First-principles data

HSE06 hybrid DFT run on •As(Ga2As) dangling bond near the Al2O3/GaAs(001) interface with As termination, 1.2 Å into the GaAs from interface 1, the upper As-terminated (001) face of GaAs against Al2O3, total charge 0, reaction: As• + H2O → As-OH + H (remark: one path at one site in one model; the released atom ends up bonded, not free; not checked against measurements) finished: energy of the initial state relative to the neutral dangling bond alone and H2O in the gas = -0.24 eV, energy of the transition state relative to the neutral dangling bond alone and H2O in the gas = 0.75 eV, energy of the final state relative to the neutral dangling bond alone and H2O in the gas = -0.29 eV
r2SCAN+rVV10 run on germanium dangling bond with two Si back-bonds and one Ge back-bond near the SiO2/Si0.5Ge0.5(001) interface, Si0.5Ge0.5 relaxed, 0.5 Å into the Si0.5Ge0.5 from interface 2, total charge 0, reaction: Ge• + H2O → Ge-OH + H (remark: one path at one site in one model; the released atom ends up bonded, not free; not checked against measurements) finished: energy of the initial state relative to the neutral dangling bond alone and H2O in the gas = -0.40 eV, energy of the transition state relative to the neutral dangling bond alone and H2O in the gas = 0.78 eV, energy of the final state relative to the neutral dangling bond alone and H2O in the gas = -0.07 eV